Calculated properties

Q: What does r2SCAN shifted to the HSE06 gap give for K$_4$Na$_2$TeO$_6$ [P2$_1$/c]?
A: The direct absorption edge (α = 1 μm⁻¹) is 4.88 eV, the computed optical absorption onset relative to E$_g$ is 0.74 eV, the direct absorption edge (α = 10 μm⁻¹) is 5.39 eV, the optical absorption coefficient for vertical transitions at a wavelength of 589 nm is 0.00 per μm and the limiting efficiency of a 0.5-micrometre-thick solar cell based on the direct absorption spectrum is 0.0 %.

Task: estimate the r2SCAN+rVV10 result for Rb$_2$ZrCl$_4$F$_2$ [C2/m].
Answer: ΔE$_f$ -2.80 eV/atom